Calculated properties

According to PET-OMat, harmonic, on a structure that the potential relaxed and DFT didn't, B1 Fe1 Ga1 in P-6m2, #187 has a lowest optical phonon at Γ (negative if imaginary) by a learned potential of 69 cm⁻¹, a highest phonon at Γ without the LO shift by a learned potential of 965 cm⁻¹, a lowest phonon among the waves that double the cell (negative if imaginary) by a learned potential of 33 cm⁻¹, a most imaginary phonon (negative, or 0 if there is none) by a learned potential of 0 cm⁻¹, a top of the phonon spectrum by a learned potential of 1019 cm⁻¹ and a mean phonon frequency by a learned potential of 331 cm⁻¹.
At the DFT (r2SCAN) level, Ca3AlAs3 in Pnma shows a density of 3.59 g/cm³, an energy above competing phases of -30 meV/atom and a cohesive energy of 3.90 eV/atom.
According to DFT (r2SCAN), Cr4Tc2NiAl2B6 in Cmmm has a volume of 9.6 Å³/atom.
At the r2SCAN+rVV10 level, indium sulphide in P-31m, #162 shows an energy of formation of -0.71 eV/atom. Measurements on In2S3 (SOL-A) find a formation enthalpy of -85 kcal/mol (298 K).
According to DFT (r2SCAN), C1 Hf1 Zr2 in Cm, #8 (remark: the magnetic order is undecided) has a net moment of 0.01 μB/atom.
At the DFT (r2SCAN) level, yttrium metaborate in Ibam, #72 shows a density of 3.69 g/cm³, an energy above competing phases of 0 meV/atom and a cohesive energy of 6.94 eV/atom.
At the DFT (r2SCAN) level, Ba1 Ge1 O6 S1 in P2_1/m, #11 shows an energy of formation of -2.11 eV/atom.
At the hybrid DFT (HSE06) level, Ac5 Ge8 in Fdd2, #43 shows a net moment of 0.00 μB/atom.
At the G0W0 from r2SCAN level, LuMoO4F in P21/c shows a calculated excess of the least direct gap over the band gap by G0W0, before the exciton of 0.11 eV.
At the DFT (r2SCAN) level, the (10-1) surface of Li2SiO3 in C2/m shows an ionization energy of 6.10 eV.
At the r2SCANh level, PbHg2O2 in R-3m shows a net moment of 0.00 μB/atom.
According to DFT (r2SCAN), Ga2 Mn1 Mo1 Ru3 Ti1 in Cmme, #67 has a largest atomic moment of 3.17 μB, a magnetisation of 0.00 T, a size of the spin polarisation at Fermi level of 0.00 % and a lead of parallel spins over the best other order of -73 meV per magnetic atom.
At the DFT (r2SCAN) level, HfTi4As3 in Pnma shows a mean linear thermal expansion at 300 K in the full quasi-harmonic approximation by r2SCAN of 10.4 10⁻⁶/K, a share of the positive part of the expansion at 300 K that modes with a negative Grüneisen parameter cancel, by r2SCAN of 0.00 %, a lowest thermal expansion in any direction at 300 K by r2SCAN of 5.4 10⁻⁶/K and a highest thermal expansion in any direction at 300 K by r2SCAN of 17.5 10⁻⁶/K.
At the r2SCAN+U level, Cs2KNiF6 in I4/mmm (remark: the magnetic order is undecided) shows a largest atomic moment of 0.91 μB, a magnetisation of 0.07 T and a lead of parallel spins over the best other order of 0.0 meV per magnetic atom.
At the DFT (r2SCAN) level, Si1 Sr1 W5 in I4/mmm, #139 shows an energy of formation of 0.04 eV/atom.
At the r2SCAN+U level, Co1 Mg2 Se3 in Imm2, #44 shows a largest atomic moment of 2.49 μB, a magnetisation of 0.00 T and a lead of parallel spins over the best other order of -105 meV per magnetic atom.
According to DFT (r2SCAN), N6 Ta1 Ti2 V1 in P4mm, #99 (spin-unpolarized) has a calculated band gap of 0.12 eV.
According to r2SCAN+rVV10, Si3As2Se3 in P-4 has an energy of formation of -0.28 eV/atom.
At the r2SCAN+rVV10 level, a (101)-oriented surface of Ga2 Li1 Sb1 Se2 in I-4m2, #119 (remark: may be polar) shows a surface energy of 0.61 J/m2.
At the DFT (r2SCAN) level, Ag1 Cl1 F1 in P4_1, #76 shows a volume of 19.9 Å³/atom.
At the DFT (r2SCAN) level, N1 Zr2 in I4_1/amd, #141 (spin-unpolarized) shows an energy of formation of -1.38 eV/atom.
At the DFT (r2SCAN) level, Fe5 Si1 in P6_3/mmc, #194 shows a density of 7.13 g/cm³, a cohesive energy of 4.74 eV/atom and a states at Fermi level of 0.397 per eV per atom.
At the DFT (r2SCAN) level, CaSeO4 in Ima2 shows an electronic permittivity by r2SCAN of 3.08.
At the r2SCAN+U level, Co1 Mg1 O3 Pd1 in C2/c, #15 shows a density of 6.56 g/cm³, an energy above competing phases of 53 meV/atom and a states at Fermi level of 0.08 per eV per atom.